Li2GeS3 [Imm2] by DFT-HSE06 → volume per atom 20.1 Å³ per atom